Simulation summary

compound & symmetry & case & functional & remark & DMFT-calculated specific electrical resistance at 600 K [uOhm cm] \\
\hline
Fe3CoGe4 & R3 & double counting: fixed, bands: r2scan, kelvin: 600 & r2SCAN+DMFT at 600 K with a fixed double counting, paramagnetic, with an assumed rate for phonons & - & 317 \\
corundum-type vanadium(III) oxide & R3̄c, No. 167 & double counting: following, bands: r2scan, kelvin: 600 & r2SCAN+DMFT at 600 K, paramagnetic, with an assumed rate for phonons & - & 355 \\
Ti6Fe7 & I4/mmm & double counting: fixed, bands: r2scan, kelvin: 600 & r2SCAN+DMFT at 600 K with a fixed double counting, paramagnetic, with an assumed rate for phonons & with mostly assumed scattering & 121 \\